* CsCuO in Cmcm: hybrid DFT (HSE06) calculated lowest direct band-gap energy E_dir 2.374 eV
* cubic BaTiO3: GW (G0W0 from PBE) calculated lowest direct band-gap energy E_dir 3.079 eV [expt.: band gap 3.41 eV (thermal gap from high-temperature equilibrium conductivity (above 600 C), conductivity minimum vs PO2)]
* InBN2 in P3m1: HSE06@PBE calculated lowest direct band-gap energy E_dir 1.876 eV
* ordered Cd0.5Zn0.5Te in I-42d: DFT (r2SCAN) calculated lowest direct band-gap energy E_dir 1.419 eV
* K3TaNb2O9 in Cm, (100) biaxial strain, ε∥ = +2%, ε⊥ = 0: HSE06@PBE calculated lowest direct band-gap energy E_dir 4.552 eV
* ScIn3Ga2N6 in Cm: HSEsol calculated lowest direct band-gap energy E_dir 1.861 eV
* Li8HfO6 in R-3, -2.4% isotropic strain within the (11-20) plane: PBE0@PBE calculated lowest direct band-gap energy E_dir 8.371 eV
* Cu4TiS4 in I-42m, -4.5% biaxial strain in the (001) plane, other dimensions held: DFT (LDA) calculated lowest direct band-gap energy E_dir 1.807 eV